DFT results

r2SCAN, harmonic gives ScHf3N4 (space group Pm-3m) (element: Sc) a r2SCAN rms vibrational amplitude of Sc per Cartesian direction at 298 K of 0.054 angstrom.